Computed values

P in fcc Rh (at the Σ5 (001) twist GB), interstitial, 2.77 solute atoms/nm² by DFT-r2SCAN (remark: the solute changed the boundary's structure) => shortest P-Rh distance 2.31 Å, Bader charge of the P solute 0.15 e, expansion normal to the boundary, relative to the clean one 0.21 Å
cubic In₂O₃, molybdenum-on-indium substitution, In site with O coordination number 6 and average bond distance 2.19 Å, supercell moment 1 μB for charge +2, 2 μB for charge +1, metastable atomic arrangement for charge +2 by DD-r2SCAN (remark: such values missed their lab check) => relaxation energy (charge +2, from the geometry of charge +1) 0.94 eV, Huang Rhys factor (charge +2, from the geometry of charge +1) 16, effective phonon energy (charge +2, along the +2/+1 configuration coordinate) 56 meV, relaxation energy (charge +1, from the geometry of charge +2) 0.94 eV, Huang Rhys factor (charge +1, from the geometry of charge +2) 17, effective phonon energy (charge +1, along the +2/+1 configuration coordinate) 54 meV
hydroxylated monoclinic HfO2(-111), with 2.3 terminal OH and 2.3 bridging OH per nm², surface O atom (bonded to H and Hf, and to Si of the adsorbate; 0.1 Å above the adsorbate-free surface's top heavy atom) beside intact adsorbed Si(OEt)4, coverage 0.76 per nm² by HSE06 ΔSCF on r2SCAN+rVV10 geometries (remark: its lab check passed, but had no case like this) => core-level O 1s binding energy (from the vacuum level of the adsorbate-free surface, calibrated to one measured line) 537.18 eV, core-level O 1s binding-energy shift (relative to the substrate's own line) 1.98 eV
amorphous PdAl, melt-quenched by DFT-PBEsol (remark: a learned potential made the glass) => typical distance from Al to the nearest Al 2.74 Å, typical distance from Al to the nearest Pd 2.49 Å, typical distance from Pd to the nearest Pd 2.78 Å
gaseous TaO(OMe)3, name: trimethoxooxotantalum by ωB97M-V//ωB97X-D3(BJ) (remark: not checked against measurements; the ion is at best metastable) => adiabatic electron affinity -0.25 eV, anion vertical detachment energy 1.38 eV
bcc W(110) roughened by a compact island of about half a monolayer of its own atoms, 114 Å² surface cell by DFT-r2SCAN (remark: not checked against measurements) => fraction of reflected electrons that keep their in-plane wavevector 0.31, fraction of electrons reflected into another band 0.35
gas-phase ligand-exchange reaction MoI₄ + Si₂H₆ → MoHI₃ + SiH₃SiH₂I by ωB97M-V//ωB97X-D3(BJ) (ωB97X-V for some structures) => Eckart tunneling factor at the highest transition state (100 °C) 1, Eckart tunneling factor at the highest transition state (200 °C) 1, Eckart tunneling factor at the highest transition state (300 °C) 1, Eckart tunneling factor at the highest transition state (400 °C) 1
cleavage of the Si–O bond in the Al silicate model cluster Si(OH)₃-OAl(OH)₂(H₂O) by aqueous H₃PO₄, plus 3 explicit H2O, etchant conc. 1 M, proceeding associatively by ωB97M-V/SMD//B3LYP-D4 (remark: this method missed its lab check; includes the metal's uptake of water; the metal may hold too few waters; forms with a further bridge, which can be much lower, were left out) => electronic energy of the reactant complex relative to the separated reactants -97.7 kJ/mol, electronic energy of the first transition state relative to the separated reactants (Si-O forms and 2 H transfers) -30.8 kJ/mol, electronic energy of the first intermediate relative to the separated reactants (adduct) -58.5 kJ/mol, electronic energy of the second transition state relative to the separated reactants (H transfer) -37.6 kJ/mol, electronic energy of the second intermediate relative to the separated reactants (adduct) -47.0 kJ/mol, electronic energy of the third transition state relative to the separated reactants (Si-O breaks and 2 H transfers) -21.9 kJ/mol
adsorbed Ti cluster of size n = 6 on Ir(111), most stable configuration found, no reaction with the surface by DFT-PBEsol (remark: the same calculation in r2SCAN+rVV10 missed its lab check; a larger cell may hold a lower, longer shape) => binding energy per atom against isolated adatoms (positive if bound) -0.52 eV, energy to detach one atom as an isolated adatom -0.57 eV, energy per atom relative to the bulk metal -0.84 eV, binding energy per atom against free atoms (positive if bound) 6.66 eV, energy to split into adsorbed clusters of 4 and 2 atoms -1.07 eV, energy to split into adsorbed clusters of 3 and 3 atoms -1.26 eV
SiMe3(OH) adsorbed on hydroxylated anatase TiO2(001), with 4.7 terminal OH per nm², molecular adsorption, coverage 0.78 nm⁻² by r2SCAN+rVV10 (remark: the real surface's reconstruction is left out) => net Bader charge on the adsorbate 0.04 e, vacuum level shift on adsorption -0.22 eV
gaseous InBr3 by PBE0-D3(BJ) => dipole moment 0.01 D, HOMO energy -8.71 eV, computed HOMO-LUMO gap 5.73 eV, zero-point energy 5.9 kJ/mol, standard entropy at 298 K 365 J/(mol K), harmonic wavenumber of the strongest infrared band 285 cm-1
cluster of 6 Ir atoms on α-cristobalite SiO₂(101) with 4.9 surface Cl per nm², most stable configuration found, no reaction with the surface by DFT-PBEsol (remark: the same calculation in r2SCAN+rVV10 missed its lab check; may include a change of the surface itself; rests on an intact structure that is metastable against reacting with the surface; the program warned about an electronic state) => energy to detach one atom as an isolated adatom 2.77 eV
Cs [No. 194], geometry optimized at the r²SCAN level by DFT-HSE06 => mean Fermi velocity 6.68 ×10⁵ m/s
rutile SnO2 [P42/mnm], Mg on Sn's site by DFT-HSE06 (remark: this charge state isn't settled) => distance from the Mg atom to its nearest neighbour, O (charge +2) 1.89 Å, displacement of the Mg atom from the lattice site (charge +2) 0.39 Å, distance from the Mg atom to its nearest neighbour, O (charge +1) 1.90 Å, displacement of the Mg atom from the lattice site (charge +1) 0.35 Å, distance from the Mg atom to its nearest neighbour, O (charge 0) 1.94 Å, displacement of the Mg atom from the lattice site (charge 0) 0.28 Å
a-In-Ga-O (cation ratio In:Ga = 1:1), O atom (bonded to 2 In and 1 Ga; 3.11 Å from the defect) at interstitial H (charge -1; as a hydroxyl; nearest metals In at 2.7 Å, In at 2.7 Å, Ga at 2.9 Å, In at 3.0 Å and In at 3.0 Å) by DFT-r2SCAN (remark: such values missed their lab check; a learned potential made the glass; metals trap two of the electrons, and in HSE06 such forms are almost never as stable as charge +1) => quadrupole coupling C_Q of ¹⁷O 5.20 MHz, field-gradient asymmetry η 0.59
the reaction N2H4* + Br* → NH2NH* + HBr* on Mo(110) by rev-vdW-DF2 (remark: not checked against measurements) => reaction energy (each species adsorbed separately) 1.31 eV
4H-SiC, interstitial carbon, net spin moment: 2 μB for charge 0, 1 μB for charge -1, metastable defect configuration for charge 0 by DFT-r2SCAN (remark: such energies were too low in their lab check) => vertical photoionization energy (electron release from charge -1) 1.50 eV, vertical emission energy if radiative (hole capture at charge -1) 1.10 eV
amorphous InGaZnO4, In atom (with a share of the trapped electrons; neighbours O at 2.16, 2.16, 2.21 and 2.29 Å; nearest metal Zn at 2.79 Å; 1.71 Å from the defect) at an O vacancy (charge 0; the missing O was bonded to 1 In and 3 Zn; nearest metals Zn at 1.6 Å, In at 1.7 Å, Zn at 1.8 Å, Zn at 2.8 Å and Zn at 3.3 Å) by DFT-r2SCAN (remark: such values missed their lab check, which had only other elements; a learned potential made the glass; includes a lasting rearrangement of the glass) => quadrupole coupling C_Q of ¹¹⁵In -139 MHz, field-gradient asymmetry η 0.66
O-deficient site (V_O) with 2 H added, close to the a-Al₂O₃/a-InGaZn₄O₇ interface, at a depth of 6.4 Å in amorphous InGaZn₄O₇ from interface 1 by DFT-HSE06 (remark: one site in one model; the passivant doesn't stay bonded at the defect) => net spin moment (charge state +4) 0.00 μB
Chevrel-phase AgMo₆S₈, geometry optimized at the r²SCAN level by LAK + Boltzmann transport with a constant relaxation time (remark: the same calculation in r2SCAN missed its lab check on Hall coefficients for a constant mean free path) => ordinary weak-field Hall coefficient at 295 K (negative if electron-like) (field along a) -2.32 ×10⁻¹⁰ m³/C, ordinary weak-field Hall coefficient at 295 K (negative if electron-like) (field along c) -1.14 ×10⁻¹⁰ m³/C, ordinary weak-field Hall coefficient at 295 K (negative if electron-like) (averaged over directions) -1.93 ×10⁻¹⁰ m³/C
c-Si, gold–carbon defect pair (Au_Si–C_Si), charge -1, spin 1, about C3v symmetry, nucleus: Au with 1 C at 2.26 Å and 3 Si at 2.46 to 2.47 Å, part of the defect and with the most spin by PBEsol on HSE06 geometries => net spin on the atom (in its Voronoi cell) 0.320 electrons
CH₃CH* dissociation to CH₂CH* + H* at the (111) surface of copper by harmonic transition-state theory on RPBE//rev-vdW-DF2 => log10 of the forward rate constant in s⁻¹ (200 °C) 3.2, log10 of the forward rate constant in s⁻¹ (300 °C) 4.9, log10 of the forward rate constant in s⁻¹ (400 °C) 6.0, log10 of the backward rate constant in s⁻¹ (300 °C, per site at unit coverages) 6.7
TiSi2 [Fddd], Ga migration by the vacancy mechanism, on Si's site, paired with a vacancy of Si, axes a < b < c by DFT-r2SCAN => Bader charge of Ga (in the lowest state) -0.29 e, magnetic moment of Ga (in the lowest state) 0.0 μB, relaxation volume (in the lowest state) 3.1 Å³, shortest Ga-Si distance (in the lowest state) 2.58 Å, shortest Ga-Ti distance (in the lowest state) 2.60 Å
Si₃H₈ adsorbate on CoSi₂(111), Si-terminated by optB88-vdW//rev-vdW-DF2 (remark: the same calculation in rev-vdW-DF2 missed its lab check on binding energies; an adsorbed state has a lower form, perhaps behind a barrier) => harmonic free energy of adsorption at 10 Pa (200 °C) 0.61 eV, harmonic free energy of adsorption at 10 Pa (300 °C) 0.86 eV, harmonic free energy of adsorption at 10 Pa (400 °C) 1.10 eV
amorphous Si₃N₄ with surface densities of 4.3 NH₂ and 4.3 NH per nm², bis(ethylcyclopentadienyl)ruthenium adsorbed on a full inhibitor layer of trichloro(propyl)silane (bound by Si(nPr)Cl3 + H* → SiC3H7Cl2* + HCl; 2.6 per nm²), A = 1.16 nm² per cell by ωB97M-V//r2SCAN+rVV10 (remark: not checked against measurements; one patch of a glass that a learned potential made; the slab has a lower form) => molecular adsorption energy (negative if bound) -1.02 eV
gas-phase reaction AlH2(iPr) → AlH + C3H8 by ωB97M(2)//PBE0-D3(BJ) (remark: not checked against measurements) => reaction enthalpy at 298 K 89.6 kJ/mol
the gas-phase dissociative ionization e⁻ + RhMe(CO)3 → Rh(CO)3 + CH3⁺ + 2 e⁻ by B2GP-PLYP-D3(BJ)//ωB97X-D3(BJ) (remark: not checked against measurements) => thermochemical threshold energy at 0 K 12.17 eV
gas-phase ion-pair formation e⁻ + Mo(NtBu)H2 → Mo(NtBu)H⁺ + H⁻ + e⁻ by r2SCAN-D4//ωB97X-D3(BJ) (remark: not checked against measurements) => thermochemical threshold energy at 0 K 8.53 eV
bare (100) face of TiN, tricarbonyl(trimethylenemethane)ruthenium adsorbed on a full inhibitor layer of 1-hexyne (bound by BuCCH → C6H9* + ½ H2; 5.6 per nm²), less one molecule per cell,, A = 1.78 nm² per cell by rev-vdW-DF2//r2SCAN+rVV10 (remark: not checked against measurements) => molecular adsorption energy (negative if bound) -0.47 eV
gaseous OsS2⁻, anion of: osmium disulfide by ωB97M-V//ωB97X-D3(BJ) => ground-state spin multiplicity 2
RuAl [No. 221], under (110)[11̄0] shear, all other stress components relaxed by DFT-PBEsol (remark: the same calculation in r2SCAN missed its lab check) => ideal shear strength (first peak of the true stress) 17.8 GPa
AlB2-type MgB₂ by r2SCAN + SOC (remark: not checked against measurements) => product ρλ of resistivity and mean free path (constant mean free path, along a) 8.58 ×10⁻¹⁶ Ω m², product ρλ of resistivity and mean free path (constant mean free path, along c) 11.0 ×10⁻¹⁶ Ω m², product ρλ of resistivity and mean free path (constant mean free path, averaged over directions) 9.26 ×10⁻¹⁶ Ω m²